Calculated properties

La2YScO6 (P21/c) by HSE06 → calculated direct band gap 6.15 eV, calculated E<sub>g</sub> (with SOC) 6.11 eV
ordered Li<sub>2</sub>Se<sub>0.8</sub>S<sub>0.2</sub> (R-3m, rhombohedral) by HSE06 → calculated direct band gap 4.46 eV, calculated E<sub>g</sub> (with SOC) 3.68 eV, calculated direct band gap with SOC 4.32 eV